First-principles data

We ran r²SCAN with HSE06 band edges on a mercury antisite on the silver site (HgAg) in Ag2HgSiS4 (No. 31) (in the growth limit that most favours this defect) and found that its E_form at the VBM (q = +1) is -0.62 eV, its E_form at the VBM (q = 0) is 1.02 eV and its E_form at the VBM (q = -1) is 2.66 eV.

When a missing bismuth atom (VBi) in ZrCoBi (No. 216) (in the growth limit that most favours this defect) is calculated with r²SCAN with HSE06 band edges, the E_form at the VBM (q = +1) is 3.91 eV.